A Si atom (bonded to 4 Si at 2.36 to 2.42 Å; 2.4 Å from the defect's centre; 1.5 Å into the Si from the interface) at a Si vacancy (charge -1; spin moment 1 μB; 0.9 Å into the Si from the interface) in a stack of SiO₂/Si(111) stack was studied in PBEsol ΔSCF on HSE06 geometries (remark: atoms' shifts narrowly missed their lab check; one small model of the interface; the carrier is trapped on other atoms nearby; the frozen core made Si's shifts 12% too large in test molecules), where its initial-state part of the Si 2p shift (relative to the mean line inside the Si without the defect) equals -0.52 eV and its final-state (screening) part of the Si 2p shift (relative to the mean line inside the Si without the defect) equals 0.05 eV.